First-principles data

HSE06//r²SCAN+rVV10 run on originally pristine α-quartz SiO2(0001) siloxane surface that has adsorbed 0.7 HCl per square nanometer, A = 1.44 nm² per surface cell (remark: a rebuilt layer, which a real surface needn't reach) finished: vacuum level shift relative to the unmodified surface, referenced to the electrostatic potential deep in the slab = -0.13 eV
RPBE//r²SCAN+rVV10 run on rearranged form of fluorinated β-Ga2O3(010), with terminal F and bridging F, after replacing 1.5 O per nm² by 2 F each, A = 1.37 nm² per surface cell finished: vacuum level shift relative to the unmodified surface, referenced to the electrostatic potential deep in the slab = -0.24 eV
HSE06//r²SCAN+rVV10 run on aminated (001) surface of monoclinic HfO2, bearing bridging NH2 and OH at 3.8 and 3.8 nm⁻², respectively, after adsorbing 5.7 HCl per nm², A = 1.05 nm² per surface cell (remark: a rebuilt layer, which a real surface needn't reach; the starting surface has a lower form) finished: vacuum level shift relative to the unmodified surface, referenced to the electrostatic potential deep in the slab = 0.87 eV
rev-vdW-DF2//r²SCAN+rVV10 run on initially bare wurtzite ZnO(10-10), after adsorbing 6.0 HCl per nm², 1.34 nm² cell finished: vacuum level shift relative to the unmodified surface, referenced to the electrostatic potential deep in the slab = 1.28 eV
RPBE//r²SCAN+rVV10 run on hydroxylated α-Al2O3(0001) (15.3 nm⁻² bridging OH) with 2.9 nm⁻² adsorbed HF, A = 1.37 nm² per surface cell (remark: a rebuilt layer, which a real surface needn't reach) finished: vacuum level shift relative to the unmodified surface, referenced to the electrostatic potential deep in the slab = 0.87 eV
RPBE//r²SCAN+rVV10 run on AlN(10-10), with one NH2 on each top Al and one H on each top N, after replacing 4.3 NH2 per nm² by F, A = 0.93 nm² per surface cell finished: vacuum level shift relative to the unmodified surface, referenced to the electrostatic potential deep in the slab = 1.36 eV
HSE06//r²SCAN+rVV10 run on initially bare anatase TiO2(101), after replacing 5.2 O per nm² by S, A = 1.16 nm² per surface cell finished: vacuum level shift relative to the unmodified surface, referenced to the electrostatic potential deep in the slab = 0.80 eV
r²SCAN+rVV10 run on initially clean Si(100)-p(2×2) with buckled dimers after adsorption of 6.8 HF molecules per nm², A = 1.18 nm² per surface cell (remark: a rebuilt layer, which a real surface needn't reach; this method missed its lab check on level shifts) finished: vacuum level shift relative to the unmodified surface, referenced to the electrostatic potential deep in the slab = 0.56 eV
RPBE//r²SCAN+rVV10 run on initially bare m-ZrO2(-111) at an oxygen replacement density of 5.3 nm⁻², with 2 Cl taking the place of each O, A = 1.33 nm² per surface cell (remark: a rebuilt layer, which a real surface needn't reach) finished: vacuum level shift relative to the unmodified surface, referenced to the electrostatic potential deep in the slab = 2.28 eV
RPBE//r²SCAN+rVV10 run on fluorine-terminated rutile SnO2(110) slab (4.7 on-top and 4.7 bridge-site F per nm²) that has adsorbed 4.7 HF per nm², A = 1.29 nm² per surface cell (remark: a rebuilt layer, which a real surface needn't reach; sensitive to the slab's thickness) finished: vacuum level shift relative to the unmodified surface, referenced to the electrostatic potential deep in the slab = -0.28 eV
r²SCAN+rVV10 run on bixbyite In2O3(111) slab with 20.3 H adatoms per nm² on its originally bare surface, A = 1.78 nm² per surface cell (remark: a rebuilt layer, which a real surface needn't reach; electrons probably enter the slab's conduction band, so it's sensitive to the cell and method) finished: vacuum level shift relative to the unmodified surface, referenced to the electrostatic potential deep in the slab = -0.99 eV
rev-vdW-DF2//r²SCAN+rVV10 run on MoS2 monolayer with Cl on 2.9 S sites per nm², A = 1.40 nm² per surface cell finished: vacuum level shift relative to the unmodified surface, referenced to the electrostatic potential deep in the slab = -0.12 eV